First-principles data

Compound & Space group & Case & Method & Remark & Result \\
\hline
ScVB4 & - & (11-20) film, about 8 Å thick, with Y for the outermost Sc & MS1 & - & near-Fermi-level density of states (DOS, window half-width ≈ 0.2 eV) 0.279 states/eV per atom \\
Ti4Nb2CN5 & C2/m & (100) slab, d_slab = 9.1 Å & HSEsol & - & near-Fermi-level density of states (DOS, window half-width ≈ 0.2 eV) 0.336 states/eV per atom \\
FeIrCo4 & Pmmm & (110) slab, d_slab = 6.2 Å & HSEsol & not the ground state & near-Fermi-level density of states (DOS, window half-width ≈ 0.2 eV) 0.281 states/eV per atom; spin polarisation near the Fermi level -23.61 %; largest on-site spin moment 3.198 μB \\
CaAgGe2 & P2_1/m & (010) slab, d_slab = 4.2 Å & HISS & - & near-Fermi-level density of states (DOS, window half-width ≈ 0.2 eV) 0.531 states/eV per atom \\
HfCu2Al & P6_3/mmc & - & r²SCAN & - & near-Fermi-level density of states (DOS, window half-width ≈ 0.2 eV) 0.305 states/eV per atom \\
Hf2CoN2 & I4/mmm & (001) slab, d_slab = 5.8 Å & r2SCAN+SOC & - & near-Fermi-level density of states (DOS, window half-width ≈ 0.2 eV) 0.216 states/eV per atom; largest on-site spin moment 1.101 μB; largest single-atom μ_orb (magnitude) 0.048 μB \\
AgSO4 & I-4 & (100) slab, d_slab = 11.7 Å & MS-PBEl & - & near-Fermi-level density of states (DOS, window half-width ≈ 0.2 eV) 0.618 states/eV per atom \\
Zr2RhAu6 & C2/m & (001) slab, d_slab = 6.2 Å & PBEsol & doubtful & near-Fermi-level density of states (DOS, window half-width ≈ 0.2 eV) 0.824 states/eV per atom \\
FeCo2Ni4 & R3m & (11-20) surface, 3.7 Å film & r²SCAN & - & near-Fermi-level density of states (DOS, window half-width ≈ 0.2 eV) 0.851 states/eV per atom; spin polarisation near the Fermi level -65.88 %; largest on-site spin moment 3.168 μB \\
TaNbN & P-3m1 & (10-10) slab, d_slab = 10.7 Å & r²SCAN & - & near-Fermi-level density of states (DOS, window half-width ≈ 0.2 eV) 0.622 states/eV per atom \\
SnGe & P6_3/mmc & (0001) slab, 14.1-Å-thick slab passivated with hydrogen & PBEsol & - & near-Fermi-level density of states (DOS, window half-width ≈ 0.2 eV) 0.026 states/eV per atom \\
Ba2SrCa & P4mm & (110) slab, d_slab = 16.9 Å & HSE06 & - & near-Fermi-level density of states (DOS, window half-width ≈ 0.2 eV) 1.160 states/eV per atom \\
MoFe2Pt3 & P4/mmm & - & MS-B86bl & - & near-Fermi-level density of states (DOS, window half-width ≈ 0.2 eV) 0.570 states/eV per atom; spin polarisation near the Fermi level -20.67 %; largest on-site spin moment 3.099 μB \\
TiV2NiSi2 & R-3m & (11-20) surface, 3.7 Å film & PBEsol & - & near-Fermi-level density of states (DOS, window half-width ≈ 0.2 eV) 1.181 states/eV per atom \\
YPdGe2 & P2_1/m & - & PBEsol & doubtful: it relaxed to a cell whose proportions differ from the given one's by over 8% & near-Fermi-level density of states (DOS, window half-width ≈ 0.2 eV) 0.330 states/eV per atom \\
Ba2MgAu6Al & R-3m & (10-10) slab, d_slab = 7.9 Å & PBEsol & - & near-Fermi-level density of states (DOS, window half-width ≈ 0.2 eV) 0.382 states/eV per atom \\
Fe3Co2Pt & P-3m1 & (10-10) slab, d_slab = 14.0 Å & WC & - & near-Fermi-level density of states (DOS, window half-width ≈ 0.2 eV) 0.844 states/eV per atom; spin polarisation near the Fermi level -56.46 %; largest on-site spin moment 2.851 μB \\
WNi2 & P6/mmm & (10-10) slab, d_slab = 10.5 Å & WC & - & near-Fermi-level density of states (DOS, window half-width ≈ 0.2 eV) 0.933 states/eV per atom \\
PtZn3 & Pmmn & (100) surface, 8.7 Å film & optB86b-vdW & - & near-Fermi-level density of states (DOS, window half-width ≈ 0.2 eV) 0.328 states/eV per atom \\
TiV2Se6 & C2/m & freestanding sheet, 1-layer & LDA & - & near-Fermi-level density of states (DOS, window half-width ≈ 0.2 eV) 0.423 states/eV per atom; spin polarisation near the Fermi level 22.55 %; largest on-site spin moment 1.201 μB \\
Ba4Mg5Y & - & (110)-cut slab, roughly 12 angstroms thick, using the ordered phase's crystallographic axes, outermost barium atoms replaced by calcium & PBEsol & - & near-Fermi-level density of states (DOS, window half-width ≈ 0.2 eV) 1.079 states/eV per atom \\
Mg4Ag5Bi & P4/mmm & (110) slab, d_slab = 4.8 Å & r2SCAN+D4+SOC & doubtful & near-Fermi-level density of states (DOS, window half-width ≈ 0.2 eV) 0.360 states/eV per atom \\
Mg3ZnIn2 & P4/mmm & (110) surface, 8.9 Å film & r²SCAN & - & near-Fermi-level density of states (DOS, window half-width ≈ 0.2 eV) 0.402 states/eV per atom \\
Y3Fe4Ga4 & I-43m & (001) slab, d_slab = 3.6 Å & HSE12 & - & near-Fermi-level density of states (DOS, window half-width ≈ 0.2 eV) 0.343 states/eV per atom; spin polarisation near the Fermi level 75.01 %; largest on-site spin moment 3.010 μB \\